In experiments on Si3N4 (Fd-3m), the band gap is 4.8 eV (c (cubic)). HSE06 gives gamma-Si3N4 in Fd-3m a calculated band gap of 4.8 eV. r²SCAN gives orthorhombic CeBa₂O₄ in Pbam a net moment of 0.0 μB per atom. HSE06 gives Mg2TeS in P63/mmc a calculated least direct gap of 1.89 eV and a calculated band gap with spin-orbit coupling of 1.08 eV. r²SCAN, with independent particles gives orthorhombic Pa₃C in Immm a film's extinction coefficient k at 248 nm of 2.74 and a film's refractive index n at 248 nm of 1.61. r²SCAN predicts that tetragonal BeSiB₂N₄ in I4̄ (temperature: 300) has a lattice thermal conductivity along c at 300 K by the Boltzmann equation in r2SCAN of 241.58 W/(m K). r²SCAN+U predicts that K2NaWF6 in Fm-3m has a volume of 15 Å³ per atom. r²SCAN predicts that the (102̄) face of monoclinic ScV₂MoC₃H in C2/m has a work function of 3.6 eV. r²SCAN predicts that monoclinic Ti₃Sc₂O₉ in C2/c has a calculated band gap of 3.1 eV. r²SCAN+U predicts that Cu3VO4 in I-42m has a volume of 11 Å³ per atom. HSE06 gives trigonal MgSiTeO₆ in P312 a calculated least direct gap of 5.55 eV and a density of 4.97 g/cm³. r²SCANh gives orthorhombic Ta₂Lu₃NaRb₄O₁₂ in P2₁2₁2 (remark: without LO-TO splitting) a top optical phonon of 720 cm⁻¹. r²SCAN predicts that rhombohedral W₂CuO₆ in R32 has a bulk modulus of 184 GPa. HSE06 gives monoclinic CuAgGeSe₃ in Cc a calculated least direct gap of 0.45 eV. r²SCAN predicts that rhombohedral Nb₆SnBaRb₆O₂₁ in R3 (remark: without LO-TO splitting) has a top optical phonon of 830 cm⁻¹. HSE06 predicts that TiSn2O4 in P42/mbc (carriers: holes) has a hole mass in HSE06, in the lightest direction of 1.26 mₑ, a hole mass in HSE06, in the heaviest direction of 1.52 mₑ, an assured density-of-states mass of the holes in HSE06 of 3.03 mₑ, a complexity factor of the holes in HSE06 of 3.4, an assured complexity factor of the holes in HSE06 of 3.4 and a least vertical distance from the holes' band to the next, near its edge, in HSE06 of 0.00 eV. phonons at Γ and the response to a field (r²SCAN+rVV10) gives hexagonal Mo₂Te₃Se in P6₃/mmc (temperature: 900, bands: hse06, carriers: electrons, doping: 19) a static permittivity, as AMSET was given it of 15.8 and a polar phonon's effective energy of 31 meV. r²SCAN predicts that trigonal Sc₈N₇ in P3̄m1 has a volume of 12 Å³ per atom. HSE06 gives orthorhombic Mo₂Na₂O₇ in Cmce a calculated least direct gap of 4.58 eV. HSE06 with spin-orbit coupling where it matters, over all directions predicts that Ag2S3 in Fdd2 has a mean electron mass of 0.66 electron masses. r²SCAN+rVV10 gives Sn5As2Te2 in P-3m1 a density of 6.59 g/cm³, an energy above competing phases of 29 meV/atom, a cohesive energy of 3.28 eV/atom and a states at Fermi level of 0.18 per eV per atom. rev-vdW-DF2 gives tetragonal Ba₂O in P4/nmm an energy of formation of -1.8 eV per atom. Boltzmann equation in the hybrid HSE06+D3 gives tetragonal GeS₂ in P4₂/nmc (temperature: 300) a mean lattice thermal conductivity at 300 K by the Boltzmann equation in HSE06 of 25.08 W/(m K), a lattice thermal conductivity in its worst direction at 300 K by the Boltzmann equation in HSE06 of 1.53 W/(m K), a ratio of the best direction's lattice thermal conductivity to the worst's at 300 K by the Boltzmann equation in HSE06 of 24.05, a mean width of the phonons, as a share of their frequency, at 300 K by the Boltzmann equation in HSE06 of 0.70 % and a share of the lattice thermal conductivity that is tunnelling between modes at 300 K by the Boltzmann equation in HSE06 of 1.00 %. r²SCAN+U gives Tl2PbVO4 in Pnma an energy of formation of -1.6 eV per atom. r²SCAN predicts that rhombohedral SnY₂O₂S₂ in R3̄m has a shear modulus of 53 GPa and a Young's modulus of 136 GPa.